DFT results

Ga substituting for Ge (site 7 of 10) in Ge5Si (P3m1) (2.5% Ga) was studied in r2SCAN, where its calculated energy gap between occupied and unoccupied states equals 0.000 eV. Within r2SCAN+rVV10, PbHgS2 (R3m) is found to have a length of lattice vector a of 4.064 Å and a cell parameter along the c axis of 22.51 Å. The (0001) surface of trigonal Te (P3221) (21.8 Å film) was studied in MACE-MPA-0 (machine-learned potential) (remark: doubtful), where its γ_surf equals 0.27 J m-2. A sheet of LiAuI4 (P21/c) (2 layers) was studied in HSE06@PBE, where its VBM depth below vacuum equals 6.57 eV. Within PBE, germanium replacing thallium in LiCa2Tl intermetallic (Fm-3m, #225) (site fraction 1/8) is found to have a density of states within about 0.4 eV of the Fermi energy of 0.485 states/eV per atom. Within HSE03, ZnCdBi4O12 (Pm) (remark: doubtful: it includes the strain energy of another functional's geometry) is found to have a ΔE_mix vs. Pmn21 ZnBi2O6 and Pmn21 CdBi2O6 of 6.783 meV atom⁻¹. A neutral Ge vacancy (site 1 of 2) in Ge3N4 (P31c) (28-atom cell, Ge-rich) was studied in PBEsol, where its formation enthalpy equals 9.82 eV. the sodium chromium selenide NaCrSe2 (R-3m, #166) was studied in r2SCAN+rVV10, where its largest on-site spin moment equals 3.135 μB. When NaCrSe2 (R-3m) is measured, the ordered moment is 2.36 μB (for Cr, powder neutron diffraction). Within PBEsol, a (100) film of MgAg3 (about 8 Å thick) (remark: doubtful) is found to have a density of states within about 0.2 eV of the Fermi energy of 0.321 states/eV per atom. Carbon replacing nitrogen in Li4NF (I41/a, #88) (site fraction 1/8) was studied in PBE0@PBE (remark: doubtful), where its calculated widest DOS gap near the Fermi level E_F equals 2.073 eV. Within r2SCAN, half-Heusler LaPtBi (F-43m) is found to have a maximum phonon frequency at Γ (simulation cell) of 148.4 cm^-1. A two-dimensional (2D) nanosheet of hafnium tantalum telluride HfTaTe4 (P2/m, #10) (1 layer thick) was studied in rev-vdW-DF2, where its mean nearest-neighbor separation equals 2.826 Å, its out-of-plane distance between the outermost atoms equals 3.639 Å, its length of lattice vector a equals 3.792 Å and its lattice constant b equals 6.581 Å.